Simulation summary

1. Ba2Rh3IrGe4 (No. 115): r2SCAN average Bader charge of Ba 1.31 e, average Bader charge of Rh -0.53 e, average Bader charge of Ir -0.85 e, average Bader charge of Ge -0.05 e
2. gold(III) phosphate (AuPO4) (No. 82): r2SCAN + spin-orbit coupling magnitude of the valence-band spin splitting 150 meV, conduction-electron spin splitting 16 meV, k-linear conduction-band spin-splitting coefficient 0.14 eV Å
3. Sr3Au9Ga2 (Immm): r2SCAN absorptive part of the interband relative permittivity at 3 eV 6.4, absorptive part of the interband relative permittivity at 5 eV 5.3
4. IrPdAl2 (No. 123): r2SCAN absorptive part of the interband relative permittivity at 0.5 eV 36, absorptive part of the interband relative permittivity at 0.75 eV 26, absorptive part of the interband relative permittivity at 1 eV 11, absorptive part of the interband relative permittivity at 1.25 eV 10, absorptive part of the interband relative permittivity at 1.5 eV 10, absorptive part of the interband relative permittivity at 2 eV 13